{"formula": "Sc₄ZrO (201)", "sg": "C2/c", "xc": "DFT (r2SCAN)", "specific surface energy [J/m^2]": 1.4}
{"formula": "Hf₂TiN (100)", "sg": "Cmmm", "xc": "DFT (r2SCAN)", "E_vac − E_F [eV]": 4.0}
{"formula": "Ru₂GeP", "sg": "P2₁/m", "case": "spin-orbit: if heavy", "xc": "linear response in r²SCAN", "electron-phonon coupling constant": 0.27}
{"formula": "Zn₂HfO₄", "sg": "C2/m", "xc": "DFT (r2SCAN)", "ρ_calc [g cm⁻³]": 6.96, "energy above the convex hull of competing phases [meV/atom]": 68, "cohesive energy E_c [eV per atom]": 5.45}
{"formula": "Ca2HoZn3", "sg": "P4/mmm", "case": "spin-orbit: if heavy", "xc": "DFT (r2SCAN)", "line resistivity at 8 nm linewidth and 300 K (square cross-section, r2SCAN with any spin-orbit coupling correction) [uOhm cm]": 32.0}
{"formula": "ScTe₂", "sg": "C2/m", "xc": "Boltzmann equation in r²SCAN", "remark": "without scattering by electrons", "lattice thermal conductivity anisotropy κ_max/κ_min at 300 K (r2SCAN)": 2.84, "lattice thermal conductivity along the least conductive direction at 300 K (r2SCAN) [W/(m K)]": 2.06, "lattice thermal conductivity (κ_xx + κ_yy + κ_zz)/3 at 300 K (r2SCAN, BTE) [W/(m K)]": 4.30}
{"formula": "MgNb₄VO₁₂", "sg": "P1", "xc": "r²SCAN+U", "largest atomic magnetic moment [μB]": 2.02, "saturation magnetization [T]": 0.00, "energy advantage of parallel spin alignment over the best alternative arrangement [meV per magnetic atom]": -7}
{"formula": "ZrTe4", "sg": "P21/m", "case": "(101) surface", "xc": "r²SCAN+rVV10", "valence band maximum below the vacuum level [eV]": 4.7}